First-principles data

Q: What does r²SCAN+U give for the (010) surface of Fe(TeO3)F (space group P21/c) (ending in F (out of O2F) over half a plane of Fe, Te, O, O2F, 2 O (out of O2F) and O)?
A: The moment within spheres of topmost atoms (Fe) is 3.72 μB.

Q: What does HSE06 hybrid DFT give for the Be_B–Al_B pair in h-BN (space group P63/mmc)?
A: The binding energy (positive if they attract) (Al_B(0) + Be_B(0) + h⁺ → Al_B–Be_B(+1)) is 0.67 eV, the binding energy (positive if they attract) (Al_B(0) + Be_B(0) → Al_B–Be_B(0)) is 0.59 eV and the binding energy (positive if they attract) (Al_B(0) + Be_B(-1) → Al_B–Be_B(-1)) is 0.05 eV.

Q: What does r²SCAN with HSE06 band edges give for layered perovskite Sr2TiO4?
A: The p type limit above valence band is 0.89 eV and the n type limit below conduction band is -1.47 eV.

Task: estimate the HSE06 on a learned potential's paths result for Mg migration by the vacancy mechanism in Cu2MgO3 (space group Pmmn) (charge: 2, path: the easiest).
Answer: migration barrier 1.46 eV

Q: What does r2SCAN meta-GGA give for the fcc RhH (110) surface (outermost layer half a plane of RhH, subsurface RhH)?
A: The tensile surface stress averaged over directions is 2.1 N/m.

Task: estimate the r²SCAN with HSE06 band edges result for the point defect Mg_i in ordered Mg0.8Hg0.2S (space group R3m) (at the chemical potential limit most favorable to the defect).
Answer: formation energy with Fermi level at valence band top (charge +2) -0.45 eV and formation energy with Fermi level at valence band top (charge 0) 3.36 eV

Task: estimate the r²SCAN with HSE06 band edges result for K on Ba's site in Ba2SrSeO6 (space group Fm-3m) (in the growth that favours it most) (remark: further charges may be stable).
Answer: formation energy with Fermi level at valence band top (charge +1) 1.93 eV, formation energy with Fermi level at valence band top (charge 0) 1.72 eV and formation energy with Fermi level at valence band top (charge -1) 2.57 eV

Q: What does r2SCAN meta-GGA give for the SrCaYBiO6 (010) surface (space group P-1) (outermost layer O, subsurface O and SrO and, on the other side, outermost layer O, subsurface O and Ca)?
A: The mean surface energy is 1.25 J/m², the filled surface states above valence top is 0.77 eV, the empty surface states below conduction bottom is 0.47 eV and the mean tensile surface stress averaged over directions is 0.2 N/m.

Task: estimate the r2SCAN meta-GGA result for the Dy3SnC (111) surface (space group Pm-3m) (outermost layer half a plane of C, subsurface Dy3Sn).
Answer: surface energy 1.59 J/m2

Q: What does r²SCAN+rVV10 with HSE06 band edges give for the point defect Zn_Cd in ordered Cd0.25Zn0.75Te (space group P-43m) (at the chemical potential limit most favorable to the defect)?
A: The formation energy with Fermi level in mid gap is -0.08 eV.

Q: What does HSE06 hybrid DFT give for Au vacancy in AuGaS2 (space group Cc)?
A: The transition level above valence band (0/-1) is 0.07 eV and the transition level below conduction band (0/-1) is 2.07 eV.

Q: What does HSE06 hybrid DFT give for a disordered solid solution of Al0.054B0.946N (space group P63/mmc) (remark: The cell didn't keep the structure that is given, since its atoms moved up to 1.0 Å from their sites, so its values are those of a distorted form)?
A: The theoretical band gap with spin-orbit coupling is 5.15 eV.

Q: What does r²SCAN+U give for a neutral K vacancy in KCr(SO4)2 (space group P-3) (K-rich)?
A: The formation energy is 5.97 eV.

Task: estimate the r²SCAN with HSE06 band edges result for Zn vacancy in Mg3ZnO4 (space group Pmmm) (in the growth that favours it most) (remark: further charges may be stable).
Answer: formation energy with Fermi level in mid gap 0.46 eV

Task: estimate the r²SCAN with HSE06 band edges result for the point defect Mg_Al in CuAlTeSe (space group Cc) (at the chemical potential limit most favorable to the defect).
Answer: formation energy with Fermi level in mid gap 0.19 eV

Task: estimate the HSE06 hybrid DFT result for the Zn_Ga–As_N pair in wurtzite GaN (space group P63mc) (remark: As_N–Zn_Ga(+3) can rearrange into a lower defect; As_N–Zn_Ga can rearrange into a lower defect).
Answer: binding energy (positive if they attract) (Fermi level at the valence band's top) 1.64 eV

Task: estimate the r²SCAN+rVV10 result for a dilute solid solution of silicon in Nb2PdS6 (space group C2/m) (remark: it replaces Pd).
Answer: heat of solution at saturation 1.25 eV and change of volume -2.1 Å³ per solute atom

Q: What does r²SCAN+rVV10 with HSE06 band edges give for V on Li's site in K2LiInAs2 (space group Cmce) (in the growth that favours it most)?
A: The formation energy with Fermi level in mid gap is 0.97 eV.

Q: What does r2SCAN meta-GGA give for Ge migration by the vacancy mechanism in InP (space group F-43m) (zinc-blende, on In's site, paired with a vacancy of In, charge -2)?
A: The migration barrier (in all three dimensions) is 2.58 eV and the top of the highest hop in which the guest moves is 2.58 eV.

Q: What does HSE06 hybrid DFT give for Ho on Sr's site in SrZn2Sb2 (space group P-3m1) (remark: 4f levels left out)?
A: The transition level above valence band (+1/0) is 0.38 eV and the transition level below conduction band (+1/0) is 0.00 eV.

Task: estimate the r²SCAN with HSE06 band edges result for the point defect N_O in orthorhombic perovskite CaTiO3 (8d site (0.21, 0.54, 0.71)) (remark: further charges may be stable; By its imaginary polar vibration the perfect crystal would distort at 0 K, and these numbers are for the undistorted form).
Answer: transition level above valence band (+3/-1) 1.83 eV and transition level below conduction band (+3/-1) 2.09 eV

Task: estimate the r²SCAN with HSE06 band edges result for Ga on Ge's site in Ge5Si11 (space group Cm) (site 2a at 0.87 0 0.06).
Answer: transition level above valence band (0/-1) 0.02 eV and transition level below conduction band (0/-1) 1.03 eV

Task: estimate the r²SCAN+rVV10 with HSE06 band edges result for the point defect Cu_In in CuInGeSe4 (space group I-4) (remark: further charges may be stable).
Answer: zero phonon line (hole capture at charge -2) 1.13 eV, relaxation energy (hole capture at charge -2) 0.09 eV, emission peak if radiative (hole capture at charge -2) 1.04 eV and emission width at 300 K (hole capture at charge -2) 0.16 eV

Task: estimate the HSE06 hybrid DFT result for a random alloy of Bi1.875La0.125S3 (space group Pnma).
Answer: gaps to the conduction edge at other points (near k = (0, 0.26, 0)) 2.21 eV